PBEsol ΔSCF on HSE06 geometries predicts that an O atom (bonded to 2 Si at 1.61 to 1.65 Å with an angle of 153°; 3.5 Å from the defect's centre; 0.4 Å into the amorphous SiO2 from the interface) at a Si dangling bond (backed by three Si) (charge 0; spin moment 1 μB; 0.8 Å into the Si from the interface) in a stack of SiO2/Si(001) interface (remark: atoms' shifts narrowly missed their lab check; one small model of the interface) has an initial-state component of the O 1s CLS vs. the same atom in the defect-free cell of 0.01 eV and a final-state component of the O 1s CLS vs. the same atom in the defect-free cell of -0.02 eV.

r2SCAN meta-GGA predicts that a defect pair of interstitial hydrogen and barium replacing hafnium in baddeleyite-type hafnia (most stable geometry for each charge state) (remark: not checked against measurements) has a lowest of the three principal elastic dipole components, charge -3, Fermi level pinned to the VBM (positive = lattice dilation) of 24.8 eV, a P_2 (principal elastic dipole components ordered P_1 ≤ P_2 ≤ P_3, positive = expansive), q = -3, E_F = E_VBM of 26.9 eV and a largest elastic dipole eigenvalue at charge -3, Fermi energy at the valence-band maximum (positive if the lattice expands) of 38.6 eV.

r2SCAN meta-GGA gives substitutional Cd on the Zn site at the (111) intrinsic stacking fault in zinc sulphide [#216] (charge state 0) a cadmium Bader net charge at the nearest site to the fault plane of 0.93 e, a d_NN(Cd), site closest to fault plane of 2.501 angstrom, a cadmium Bader net charge away from the fault (bulk-like site) of 0.92 e, a distance between Cd and its closest neighboring atom, far from the fault of 2.498 angstrom and a defect relaxation volume away from the fault, in the bulk-like region of 10.4 Å3.

r2SCAN+rVV10 gives aluminum-substituted ZrO2 in the ferroelectric o-phase (Pca21) with a cation doping level of 12.5%, a compensating vacancy concentration of 3.12% of O sites and sequential dopant filling of adjacent (001) cation layers (variable-cell relaxation to zero stress, Zr28Al4O62 supercell) (remark: the polar phase is strongly distorted) an average Bader charge of Al of 2.58 e, an average Bader charge of Zr of 2.69 e and an average Bader charge of O of -1.38 e.

HSE06 hybrid DFT predicts that a defect pair of lanthanum replacing zirconium and gallium replacing hafnium in ordered Hf0.5Zr0.5O2 [#7] (polar orthorhombic phase, Hf and Zr in alternate (001) planes, charge -1, spin 1/2, about C1 symmetry, nucleus: Hf with 7 O at 2.02 to 2.31 Å, 2.12 Å from the atom with the most spin) (remark: this charge is never the stable one) has a ∫(ρ↑ − ρ↓) dV over the atom's Voronoi cell of -0.002 electrons and a d-orbital spin population in the atom's PAW sphere of -0.003 electrons.

HISS gives an interstitial N2 molecule in amorphous Ga-Zn oxide (Ga:Zn = 5:1) (at a site beside a void where it rests at charge 0 as an N2 molecule, with N bonded to no metal, and N bonded to no metal, Fermi level at the conduction band minimum, against N2 gas) (remark: a learned potential made the glass; not checked against measurements; without dispersion; one site in one model) an E^f (q = 0) of 1.49 eV.

HISS gives nitrogen in place of carbon close to where SiO2 meets the polar surfaces of the 4H polytype of SiC (3.9 Å into the 4H-SiC from interface 1, the Si face, (0001), of 4H-SiC against SiO2, at a site bonded to 4 Si, Fermi level at the VBM of 4H-SiC, against N2 molecules and graphite) (remark: one site in one model; not checked against measurements) a defect formation energy E_f for q = +1 of -2.85 eV and a defect formation energy E_f for q = -1 of 4.36 eV.

r2SCAN+rVV10 gives a C atom (in C4H9S; bonded to 2 H, C and S) of reacted BuSH (split into C4H9S (on Si) and H (on Si)) on bare, unpassivated NiSi(010) (space group No. 62, Pnma setting, b shortest) (adsorption density 0.89 nm⁻²) (remark: the thin slab distorts; the surface is metastable, as it has a lower form; other products may be lower) a min. C-H bond distance of 1.09 angstrom, a largest bond length d(C–H) of 1.10 angstrom, a bond length d(C-C) of 1.52 angstrom, a d_C-S of 1.84 angstrom and a z coordinate relative to the highest non-hydrogen atom of the slab without adsorbate of 2.7 angstrom.

optB88-vdW//rev-vdW-DF2 gives the reaction Al(CH3CH(CH2)CH3)2* + ZrBr4* → Al(CH3CH(CH2)CH3)2Br* + ZrBr3* on Al-terminated D023-ZrAl3(110) (remark: this method puts whole depositions too far uphill) a reaction energy for separately adsorbed reactants and products of 0.45 eV.

r2SCAN+rVV10 predicts that bismuth replacing germanium in ordered GeSe0.75S0.25 [#2] (at the 2i position of the ordered alloy, a site surrounded by 1 S and 2 Se atoms at 2.53 Å on average) has a nearest-neighbour Bi–S distance, charge state +1 of 2.64 angstrom, an off-centre displacement of the Bi atom at charge +1 of 0.19 angstrom, a nearest-neighbour Bi–Se distance, charge state -1 of 2.85 angstrom and an off-centre displacement of the Bi atom at charge -1 of 0.54 angstrom.

PBE0-D3(BJ)/SMD//B3LYP-D4 predicts that the Si–H oxidation reaction of SiF3-H with the ClO⁻ ion in aqueous solution (reactants plus 3 explicit H2O, etchant conc. 1 M, multistep oxidative route) (remark: this method missed its lab check) has a G(first intermediate, adduct) − G(separated reactants) at 25 °C of -21.1 kJ mol⁻¹, a G_rel(TS2) at 25 °C (Si–O bond making, isolated reactants = 0) of -5.6 kJ mol⁻¹, a relative free energy at 25 °C of the adduct formed as the second intermediate, with the sum of the isolated reactants set to zero of -5.4 kJ mol⁻¹, a Gibbs energy of the third transition state relative to the separated reactants (H-O forms, Si-H breaks and O-Cl breaks, 25 °C) of 26.1 kJ/mol and a product-complex free energy at 25 °C, referenced to the free reactants of -412.1 kJ mol⁻¹.

r2SCAN molecular dynamics predicts that the As primary knock-on atom (PKA) in aluminum arsenide [#216] (E_recoil = 17.2 eV, single run, T = 0 K, N = 144 atoms, CN = 4 (Al), PKA direction [0.75 0.4 1], 54° off the PKA→Al bond vector, impact parameter b = 1.4 Å to As 3.8 Å ahead) has a displacement of the primary knock-on atom from its lattice site at 60.27 fs of 3.07 angstrom, a displacement of the primary knock-on atom from its lattice site at 92.13 fs of 3.90 angstrom, a displacement of the primary knock-on atom from its lattice site at 134.41 fs of 4.71 angstrom, a displacement of the primary knock-on atom from its lattice site at 201.93 fs of 5.39 angstrom, a displacement of the primary knock-on atom from its lattice site at 304.2 fs of 6.00 angstrom and a displacement of the primary knock-on atom from its lattice site at 450.29 fs of 5.27 angstrom.

ωB97M-V/SMD//B3LYP-D4 predicts that the aqueous cleavage of the Si-O bond of Si(OH)3-OSiH3 (a cluster model of SiO2) by H3PO4 (1 further explicit water, etchant at 1 mol/L, associative path) (remark: this method missed its lab check) has an electronic energy of the product complex relative to the isolated reactants of -40.1 kJ mol⁻¹.

B3LYP-D4/C-PCM predicts that the aqueous cleavage of the Si-O bond of Si(OH)3-OPO(OH)2 (a cluster model of phosphosilicate glass) by OH⁻ with N(CH3)4⁺ (reactants plus 3 explicit H2O, preformed etchant complex conc. 1 M, associative mechanism) (remark: this method missed its lab check) has a rise in G at 25 °C evaluated between the same two points as the ωB97M-V barrier of 74.5 kJ mol⁻¹.

r2SCAN meta-GGA gives the substitutional-interstitial Mn-O pair (Mn on the Cu site) in copper [#225] (separated by 1.90 Å, 4 host atoms adjacent to both, 5 Cu around O, 108-site supercell) a minimum O-Cu distance of 1.98 angstrom.

r2SCAN on r2SCAN+rVV10 geometries predicts that a Si atom (bonded to N and 3 C) of intact adsorbed SiMe3(NMe2) on unfunctionalized (0001) face of hexagonal La2O3 (adsorption density 0.83 nm⁻²) has a Bader effective charge of silicon in the ground state of 2.86 e.